Calculated properties

| crystal | symmetry | system | functional | remark | result |
|---|---|---|---|---|---|
| rhombohedral Fr₂HCl | R-3m, no. 166 | neutral francium vacancy (V(Fr)), vs. pure elements, 28 atoms/cell | r2SCAN+D3(BJ)-ATM | doubtful: it includes the strain energy of another functional's geometry | formation energy 3.4 eV |
| CaAl2Si2-type BaMg₂As₂ | P-3m1, no. 164 | (11-20) slab, slab thickness = 13.4 Å | DFT-LDA | - | electron affinity 2.7 eV |